Simulation summary

We ran DFT-LDA on the Mg-Zr-Ag compound Mg3ZrAg4 (P4/mmm) and found that its density of states within about 0.2 eV of the Fermi level is 0.529 states/eV per atom.

We ran HSEsol on the platinum tin phosphide Pt5SnP (P4/mmm) and found that its density of states within about 0.2 eV of the Fermi level is 0.278 states/eV per atom.